PBEsol run on monoclinic Co₃FeMnNi₃ (C2/m) finished: theoretical density = 9.094 g/cc, avg. NN distance r_NN = 2.456 Å, lattice constant a = 6.963 Å, unit-cell parameter b = 6.932 Å, c = 4.937 Å, lattice parameter β (conventional cell) = 134.7 degrees